{"formula": "monoclinic ordered Co2As0.75P0.25", "sg": "Pm, #6", "xc": "DFT-PBEsol", "mean distance from P to its 9 nearest neighbours [Å]": 2.297, "mean distance from As to its 9 nearest neighbours [Å]": 2.380}